Computed values

1. KNaTaNbO6 (space group Pmmm): MACE-MPA-0 (machine-learned potential) (remark: doubtful: the cell and its end members may not have kept one structure) mixing energy relative to K₂TaNbO₆ and Na₂TaNbO₆ in the P4/mmm structure 1.512 meV per atom